Relaxed structures from a DFT study of Ga on Si's site at the perfect 60° dislocation in Si (Fd-3m)

They can include metastable forms and reference structures, such as a clean host or a free molecule. Learned potentials proposed many of the starting structures, and made any amorphous part.

The defect in the dipole's cell (GaSi575, charge +1), relaxed in r2SCAN:
576
Lattice="18.2425 -18.9558 -1.0481 21.6862 18.9558 0.6063 0 0 15.3992" pbc="T T T"
Si 23.818 -0.404 -0.179
Si 25.953 0.454 -0.186
Si 17.625 -2.76 -0.066
Si 19.821 -16.2 0.009
Si 22.106 -15.401 0.021
Si 20.05 -6.721 0.048
Si 22.262 -5.925 0.046
Si 15.473 -3.595 0.002
Si 22.095 -3.557 -0.031
Si 24.303 -2.744 -0.015
Si 15.473 -15.436 0.06
Si 15.633 -13.084 0.134
Si 22.274 -13.032 0.071
Si 17.839 -12.252 0.087
Si 24.548 -12.267 0.111
Si 17.89 -9.891 0.105
Si 24.596 -9.872 0.107
Si 20.101 -9.086 0.08
Si 13.499 -6.833 0.143
Si 26.845 -6.645 0.117
Si 15.642 -5.949 0.082
Si 29.078 -3.297 0.138
Si 11.298 -3.174 0.139
Si 13.539 -9.152 0.172
Si 26.852 -9.071 0.166
Si 29.099 -5.754 0.176
Si 11.339 -9.884 0.343
Si 31.535 -2.642 0.341
Si 10.893 -0.926 0.328
Si 32.227 -0.333 0.443
Si 9.13 -6.14 0.479
Si 38.799 -0.424 0.513
Si 34.5 0.391 0.514
Si 6.915 -6.784 0.606
Si 9.146 -3.855 0.591
Si 34.94 2.726 0.725
Si 4.997 -2.743 0.757
Si 30.79 3.836 0.887
Si 33.022 6.766 0.877
Si 5.437 -0.407 0.968
Si 7.71 0.315 1.038
Si 1.146 0.411 0.973
Si 30.806 6.12 1.004
Si 29.045 0.903 1.148
Si 8.4 2.623 1.133
Si 28.597 9.866 1.14
Si 28.637 3.151 1.34
Si 10.842 3.293 1.342
Si 10.84 5.745 1.297
Si 26.438 6.816 1.339
Si 13.088 9.053 1.317
Si 26.397 9.134 1.31
Si 24.303 13.069 1.349
Si 17.674 5.913 1.435
Si 24.291 5.939 1.403
Si 13.095 6.631 1.364
Si 19.886 6.709 1.434
Si 19.834 9.074 1.402
Si 15.342 9.863 1.375
Si 22.045 9.879 1.377
Si 22.096 12.24 1.396
Si 15.387 12.259 1.368
Si 17.663 13.02 1.413
Si 24.465 15.421 1.422
Si 15.621 2.727 1.496
Si 22.307 2.745 1.548
Si 17.831 3.547 1.518
Si 24.458 3.589 1.485
Si 17.844 15.389 1.466
Si 20.126 16.187 1.478
Si 13.974 -0.453 1.672
Si 20.534 -0.412 1.728
Si 16.114 0.39 1.661
Si 22.714 0.402 1.736
Si 27.18 -0.3 1.755
Si 18.751 -15.401 1.943
Si 18.748 -3.567 1.878
Si 25.542 -3.497 1.941
Si 14.373 -2.803 1.919
Si 20.933 -2.761 1.869
Si 16.515 -16.24 1.967
Si 18.928 -13.039 2.002
Si 21.167 -12.237 1.996
Si 21.221 -9.868 2.005
Si 16.795 -9.099 2.035
Si 23.459 -9.078 2.021
Si 16.737 -6.744 2.009
Si 23.422 -6.697 1.984
Si 18.923 -5.928 1.964
Si 25.658 -5.883 2.02
Si 12.36 -3.906 2.045
Si 27.79 -2.614 2.005
Si 14.572 -12.265 2.065
Si 14.611 -9.927 2.095
Si 27.974 -9.918 2.11
Si 30.225 -6.617 2.13
Si 12.435 -6.188 2.119
Si 32.517 -5.881 2.242
Si 10.236 -9.163 2.304
Si 32.636 -3.494 2.278
Si 34.986 -2.765 2.345
Si 31.167 0.702 2.265
Si 10.23 -6.864 2.367
Si 35.498 -0.433 2.437
Si 8.13 -2.947 2.549
Si 37.766 0.377 2.454
Si 5.867 -5.962 2.552
Si 5.945 -3.636 2.653
Si 33.948 3.61 2.665
Si 10.847 -0.893 2.773
Si 31.744 2.928 2.758
Si 34.052 5.94 2.775
Si 2.193 -0.396 2.9
Si 4.479 0.408 2.936
Si 8.57 -0.664 2.958
Si 4.953 2.746 2.995
Si 29.714 6.825 2.976
Si 29.697 9.127 3.038
Si 7.299 3.469 3.06
Si 7.42 5.86 3.093
Si 27.548 6.043 3.247
Si 9.709 6.603 3.198
Si 11.963 9.904 3.22
Si 25.309 9.935 3.227
Si 12.148 2.627 3.322
Si 14.285 5.875 3.309
Si 16.519 6.692 3.347
Si 23.187 6.732 3.324
Si 16.479 9.073 3.31
Si 23.134 9.086 3.297
Si 18.719 9.859 3.327
Si 18.772 12.229 3.336
Si 25.347 12.261 3.262
Si 21.013 13.029 3.331
Si 25.557 2.792 3.424
Si 14.397 3.494 3.387
Si 27.649 3.718 3.372
Si 21.003 5.916 3.367
Si 21.198 15.391 3.393
Si 23.44 16.221 3.374
Si 12.691 0.31 3.501
Si 18.99 2.748 3.465
Si 21.176 3.556 3.452
Si 17.217 -0.422 3.628
Si 19.382 0.4 3.623
Si 23.924 -0.392 3.682
Si 26.095 0.483 3.684
Si 15.479 -3.601 3.847
Si 22.106 -3.552 3.813
Si 17.628 -2.766 3.791
Si 24.326 -2.741 3.836
Si 19.819 -16.197 3.86
Si 15.458 -15.436 3.897
Si 22.101 -15.393 3.87
Si 22.272 -13.027 3.92
Si 17.838 -12.254 3.934
Si 20.102 -9.085 3.928
Si 20.051 -6.718 3.894
Si 15.64 -5.956 3.938
Si 22.265 -5.921 3.895
Si 11.22 -2.993 3.852
Si 15.627 -13.081 3.972
Si 24.545 -12.263 3.958
Si 17.889 -9.891 3.954
Si 24.594 -9.87 3.956
Si 26.85 -9.073 4.016
Si 13.511 -6.874 4.048
Si 26.839 -6.648 3.97
Si 29.092 -5.763 4.032
Si 29.075 -3.313 3.98
Si 13.542 -9.184 4.051
Si 11.336 -9.909 4.198
Si 31.503 -2.647 4.19
Si 32.055 -0.311 4.209
Si 9.139 -6.094 4.317
Si 34.399 0.402 4.326
Si 6.925 -6.757 4.447
Si 9.139 -3.797 4.416
Si 38.806 -0.43 4.367
Si 5.023 -2.744 4.623
Si 34.916 2.727 4.559
Si 33.011 6.739 4.735
Si 1.133 0.417 4.817
Si 30.797 3.778 4.764
Si 5.539 -0.419 4.858
Si 30.797 6.075 4.866
Si 7.881 0.295 4.975
Si 8.434 2.631 4.994
Si 28.6 9.891 4.984
Si 26.425 6.856 5.134
Si 26.394 9.167 5.131
Si 10.857 3.302 5.2
Si 10.847 5.752 5.151
Si 24.293 5.944 5.243
Si 13.098 6.639 5.212
Si 13.086 9.064 5.166
Si 15.343 9.862 5.227
Si 22.047 9.879 5.23
Si 22.099 12.24 5.249
Si 15.388 12.255 5.225
Si 24.31 13.065 5.21
Si 15.611 2.723 5.344
Si 28.715 2.972 5.33
Si 24.449 3.591 5.332
Si 17.671 5.909 5.287
Si 19.885 6.705 5.288
Si 19.835 9.072 5.254
Si 17.664 13.015 5.263
Si 17.835 15.383 5.314
Si 24.483 15.42 5.284
Si 20.119 16.183 5.323
Si 22.3 2.75 5.39
Si 17.827 3.541 5.369
Si 13.841 -0.499 5.495
Si 16.01 0.376 5.497
Si 20.546 -0.413 5.555
Si 22.713 0.406 5.55
Si 18.753 -3.57 5.727
Si 20.937 -2.761 5.713
Si 27.24 -0.326 5.68
Si 16.501 -16.236 5.811
Si 18.744 -15.404 5.792
Si 21.164 -12.24 5.847
Si 23.418 -6.702 5.836
Si 18.931 -5.929 5.815
Si 12.287 -3.738 5.809
Si 25.539 -3.506 5.796
Si 14.375 -2.808 5.758
Si 18.924 -13.042 5.852
Si 14.59 -12.278 5.921
Si 21.218 -9.87 5.856
Si 16.8 -9.097 5.885
Si 23.457 -9.083 5.873
Si 16.746 -6.741 5.859
Si 12.387 -6.062 5.935
Si 25.654 -5.889 5.877
Si 27.792 -2.645 5.855
Si 14.628 -9.951 5.955
Si 27.974 -9.913 5.962
Si 30.224 -6.61 5.991
Si 10.239 -9.146 6.144
Si 32.515 -5.871 6.092
Si 32.633 -3.479 6.131
Si 10.221 -6.844 6.206
Si 34.984 -2.76 6.19
Si 31.365 0.645 6.227
Si 35.458 -0.422 6.25
Si 37.746 0.381 6.285
Si 5.884 -5.957 6.407
Si 8.191 -2.947 6.423
Si 29.087 0.873 6.413
Si 5.989 -3.628 6.517
Si 33.991 3.619 6.529
Si 31.805 2.928 6.633
Si 34.069 5.944 6.631
Si 2.174 -0.392 6.728
Si 4.441 0.42 6.745
Si 4.952 2.751 6.836
Si 29.706 6.846 6.816
Si 8.771 -0.722 6.916
Si 7.299 3.484 6.9
Si 7.419 5.87 6.939
Si 29.7 9.145 6.878
Si 9.709 6.609 7.046
Si 27.575 3.887 7.136
Si 27.5 6.169 7.063
Si 23.141 9.084 7.148
Si 11.964 9.909 7.072
Si 25.326 9.911 7.088
Si 25.364 12.248 7.117
Si 12.151 2.596 7.181
Si 14.394 3.483 7.237
Si 14.282 5.867 7.157
Si 21.012 5.914 7.218
Si 16.515 6.688 7.198
Si 23.198 6.729 7.174
Si 16.477 9.069 7.161
Si 18.716 9.856 7.176
Si 18.769 12.225 7.187
Si 21.009 13.027 7.18
Si 21.191 15.388 7.237
Si 23.427 16.225 7.213
Si 18.995 2.747 7.315
Si 25.554 2.794 7.257
Si 21.183 3.552 7.305
Si 17.219 -0.417 7.444
Si 12.753 0.284 7.424
Si 23.817 -0.405 7.515
Si 19.398 0.399 7.454
Si 25.953 0.451 7.502
Si 17.625 -2.76 7.635
Si 19.821 -16.2 7.708
Si 22.106 -15.401 7.72
Si 20.05 -6.721 7.748
Si 22.262 -5.925 7.748
Si 15.473 -3.596 7.702
Si 22.096 -3.558 7.658
Si 24.303 -2.744 7.683
Si 15.472 -15.437 7.761
Si 15.633 -13.085 7.834
Si 22.274 -13.032 7.771
Si 17.839 -12.253 7.786
Si 24.547 -12.267 7.811
Si 17.89 -9.891 7.805
Si 24.595 -9.872 7.808
Si 20.101 -9.086 7.78
Si 13.499 -6.833 7.843
Si 26.844 -6.645 7.826
Si 15.642 -5.949 7.782
Si 29.072 -3.297 7.841
Si 11.298 -3.174 7.84
Si 13.539 -9.151 7.872
Si 26.851 -9.071 7.869
Si 29.097 -5.754 7.896
Si 11.339 -9.884 8.043
Si 10.893 -0.926 8.028
Si 31.53 -2.643 8.061
Si 32.223 -0.334 8.15
Si 9.129 -6.14 8.179
Si 38.799 -0.425 8.21
Si 34.497 0.39 8.218
Si 6.914 -6.784 8.306
Si 9.146 -3.855 8.292
Si 34.939 2.726 8.426
Si 4.997 -2.743 8.456
Si 30.79 3.837 8.59
Si 33.022 6.767 8.577
Si 5.437 -0.408 8.668
Si 7.711 0.315 8.737
Si 1.146 0.411 8.67
Si 30.807 6.121 8.703
Si 8.4 2.623 8.832
Si 28.597 9.866 8.84
Si 29.037 0.901 8.861
Si 28.638 3.15 9.042
Si 10.841 3.293 9.041
Si 10.84 5.745 8.996
Si 26.438 6.816 9.039
Si 13.088 9.051 9.011
Si 26.397 9.134 9.01
Si 24.303 13.069 9.048
Si 17.674 5.913 9.135
Si 24.293 5.934 9.101
Si 13.096 6.63 9.057
Si 19.887 6.709 9.134
Si 19.834 9.074 9.102
Si 15.341 9.863 9.074
Si 22.046 9.878 9.077
Si 22.097 12.239 9.096
Si 15.386 12.26 9.077
Si 17.663 13.02 9.111
Si 24.465 15.421 9.121
Si 15.622 2.726 9.196
Si 22.31 2.744 9.247
Si 17.832 3.546 9.217
Si 24.463 3.581 9.183
Si 17.844 15.389 9.158
Si 20.126 16.187 9.17
Si 13.975 -0.453 9.371
Si 20.537 -0.412 9.425
Si 27.16 -0.301 9.436
Si 16.115 0.39 9.361
Si 22.717 0.401 9.435
Si 18.752 -15.401 9.642
Si 18.754 -3.566 9.576
Si 25.544 -3.488 9.627
Si 14.374 -2.803 9.62
Si 20.941 -2.761 9.567
Si 16.517 -16.24 9.666
Si 18.929 -13.039 9.701
Si 21.167 -12.237 9.695
Si 21.222 -9.868 9.705
Si 16.795 -9.098 9.734
Si 23.459 -9.078 9.723
Si 16.738 -6.743 9.709
Si 23.428 -6.696 9.685
Si 18.924 -5.928 9.664
Si 25.662 -5.877 9.729
Si 12.361 -3.906 9.745
Si 27.765 -2.589 9.689
Si 14.572 -12.264 9.765
Si 14.611 -9.927 9.794
Si 27.975 -9.921 9.812
Si 30.224 -6.637 9.846
Si 12.436 -6.188 9.819
Si 32.512 -5.876 9.947
Si 10.236 -9.163 10.004
Si 32.655 -3.486 9.996
Si 34.997 -2.768 10.037
Si 31.165 0.695 9.977
Si 10.23 -6.864 10.066
Si 35.505 -0.434 10.138
Si 8.13 -2.947 10.249
Si 37.77 0.377 10.151
Si 5.867 -5.962 10.252
Si 5.944 -3.636 10.353
Si 33.947 3.61 10.366
Si 10.847 -0.893 10.473
Si 31.744 2.924 10.458
Si 34.052 5.939 10.475
Si 2.192 -0.396 10.598
Si 4.478 0.407 10.635
Si 8.57 -0.664 10.658
Si 4.953 2.745 10.694
Si 29.714 6.825 10.676
Si 29.697 9.127 10.738
Si 7.298 3.468 10.759
Si 7.42 5.858 10.793
Si 27.548 6.042 10.947
Si 9.708 6.602 10.897
Si 11.968 9.895 10.912
Si 25.308 9.935 10.927
Si 12.148 2.627 11.021
Si 14.284 5.877 11.006
Si 16.519 6.692 11.046
Si 23.189 6.728 11.022
Si 16.478 9.073 11.01
Si 23.134 9.083 10.997
Si 18.718 9.859 11.026
Si 18.772 12.23 11.036
Si 25.346 12.262 10.961
Si 21.013 13.029 11.03
Si 25.558 2.786 11.126
Si 14.397 3.495 11.085
Si 27.648 3.718 11.073
Si 21.004 5.915 11.067
Si 21.195 15.391 11.09
Si 23.438 16.221 11.072
Si 12.691 0.31 11.201
Si 18.992 2.747 11.165
Si 21.178 3.556 11.152
Si 17.22 -0.421 11.328
Si 19.386 0.399 11.323
Si 23.925 -0.394 11.382
Si 26.096 0.479 11.385
Si 15.483 -3.6 11.546
Si 22.113 -3.55 11.513
Si 17.633 -2.765 11.49
Si 24.333 -2.742 11.536
Si 19.819 -16.198 11.559
Si 15.464 -15.431 11.597
Si 22.1 -15.396 11.569
Si 22.269 -13.031 11.619
Si 17.84 -12.251 11.634
Si 20.103 -9.083 11.628
Si 20.054 -6.716 11.594
Si 15.641 -5.955 11.637
Si 22.268 -5.92 11.595
Si 11.22 -2.993 11.552
Si 15.631 -13.077 11.672
Si 24.541 -12.269 11.658
Si 17.891 -9.89 11.653
Si 24.591 -9.879 11.655
Si 26.842 -9.079 11.716
Si 13.512 -6.873 11.747
Si 26.856 -6.661 11.67
Si 29.096 -5.778 11.731
Ga 29.095 -3.292 11.674
Si 13.543 -9.184 11.751
Si 11.336 -9.909 11.898
Si 31.532 -2.629 11.897
Si 32.094 -0.314 11.911
Si 9.138 -6.094 12.017
Si 34.415 0.415 12.026
Si 6.924 -6.757 12.147
Si 9.138 -3.797 12.116
Si 38.807 -0.431 12.066
Si 5.021 -2.744 12.323
Si 34.926 2.734 12.259
Si 33.012 6.739 12.434
Si 1.133 0.416 12.516
Si 30.797 3.777 12.463
Si 5.537 -0.419 12.558
Si 30.797 6.074 12.565
Si 7.88 0.294 12.674
Si 8.433 2.63 12.693
Si 28.6 9.891 12.684
Si 26.425 6.856 12.834
Si 26.393 9.167 12.831
Si 10.857 3.302 12.9
Si 10.847 5.751 12.85
Si 24.293 5.942 12.944
Si 13.098 6.638 12.911
Si 13.086 9.061 12.866
Si 15.342 9.862 12.926
Si 22.046 9.879 12.928
Si 22.098 12.241 12.948
Si 15.389 12.255 12.924
Si 24.309 13.065 12.91
Si 15.61 2.726 13.043
Si 28.716 2.968 13.029
Si 24.451 3.588 13.034
Si 17.67 5.909 12.986
Si 19.885 6.706 12.987
Si 19.834 9.073 12.954
Si 17.663 13.016 12.962
Si 17.839 15.383 13.013
Si 24.479 15.421 12.984
Si 20.12 16.183 13.022
Si 22.301 2.75 13.091
Si 17.828 3.541 13.068
Si 13.842 -0.499 13.195
Si 16.011 0.378 13.197
Si 20.549 -0.413 13.257
Si 22.717 0.406 13.251
Si 18.758 -3.569 13.429
Si 20.943 -2.761 13.415
Si 27.226 -0.331 13.398
Si 16.503 -16.236 13.51
Si 18.745 -15.404 13.493
Si 21.164 -12.24 13.547
Si 23.424 -6.7 13.534
Si 18.932 -5.929 13.515
Si 12.288 -3.738 13.507
Si 25.541 -3.499 13.509
Si 14.376 -2.807 13.457
Si 18.924 -13.042 13.552
Si 14.59 -12.277 13.62
Si 21.219 -9.87 13.555
Si 16.801 -9.096 13.585
Si 23.457 -9.082 13.571
Si 16.747 -6.74 13.559
Si 12.387 -6.062 13.634
Si 25.659 -5.886 13.568
Si 27.771 -2.632 13.572
Si 14.629 -9.951 13.654
Si 27.976 -9.916 13.659
Si 30.224 -6.629 13.673
Si 10.239 -9.146 13.844
Si 32.512 -5.867 13.788
Si 32.659 -3.471 13.816
Si 10.222 -6.844 13.905
Si 34.996 -2.762 13.897
Si 35.467 -0.422 13.949
Si 31.37 0.643 13.917
Si 37.751 0.381 13.986
Si 5.884 -5.957 14.107
Si 8.19 -2.947 14.122
Si 29.087 0.864 14.1
Si 5.987 -3.627 14.216
Si 33.991 3.619 14.227
Si 31.805 2.924 14.331
Si 34.07 5.944 14.331
Si 2.172 -0.392 14.429
Si 4.439 0.419 14.445
Si 4.951 2.75 14.536
Si 29.706 6.846 14.515
Si 8.77 -0.721 14.615
Si 7.298 3.483 14.6
Si 7.418 5.869 14.638
Si 29.7 9.145 14.578
Si 9.708 6.608 14.746
Si 27.574 3.885 14.834
Si 27.501 6.167 14.762
Si 23.14 9.085 14.847
Si 11.968 9.902 14.778
Si 25.325 9.911 14.787
Si 25.364 12.249 14.817
Si 12.151 2.597 14.88
Si 14.393 3.485 14.938
Si 14.281 5.87 14.859
Si 21.011 5.915 14.917
Si 16.515 6.688 14.897
Si 23.197 6.731 14.873
Si 16.476 9.069 14.859
Si 18.715 9.857 14.876
Si 18.769 12.227 14.886
Si 21.008 13.027 14.88
Si 21.188 15.388 14.939
Si 23.424 16.225 14.915
Si 18.994 2.747 15.014
Si 25.552 2.797 14.968
Si 21.182 3.553 15.005
Si 17.218 -0.417 15.144
Si 12.753 0.284 15.123
Si 19.397 0.399 15.153
